Simulation summary

At the r2SCAN+rVV10 shifted to the HSE06 gap level, SmTbO₂Br₂ (P4mm, No. 99) (remark: 4f levels left out) shows an onset of direct absorption at 1 per μm of 6.10 eV, a calculated onset above band gap of 0.56 eV, an onset of direct absorption at 10 per μm of 6.36 eV, a direct absorption at 589 nm of 0.00 per μm and an efficiency of an ideal solar cell 0.5 μm thick by direct absorption of 0.0 %.

At the r2SCAN shifted to the HSE06 gap level, KZn(BH4)Cl2 (P21/m) shows an onset of direct absorption at 1 per μm of 6.53 eV, a calculated onset above band gap of 0.05 eV, an onset of direct absorption at 10 per μm of 6.89 eV, a direct absorption at 589 nm of 0.00 per μm and an efficiency of an ideal solar cell 0.5 μm thick by direct absorption of 0.0 %.